Simulation summary

a mean-field microkinetic model on optB88-vdW//rev-vdW-DF2 (worse than guessing on published processes) predicts that Rh deposition on a Rh(111) substrate by thermal ALD with sequential exposures to Rh(C5H5)(1,3-C4H6), O3 and finally H2 (doses: 10 Pa for 2 s then 100 Pa for 10 s then 100 Pa for 10 s, with 5 s purges) (remark: this model missed its lab check; the precursor already loosens a ligand as it lands; the model has no sink for the precursor's carbon, so any that stays limits growth; self-limited growth) has a net areal density of Rh atoms added per cycle at 200 °C of 2.3 atoms/nm², a net areal density of Rh atoms added per cycle at 300 °C of 1.9 atoms/nm² and a net areal density of Rh atoms added per cycle at 400 °C of 1.8 atoms/nm².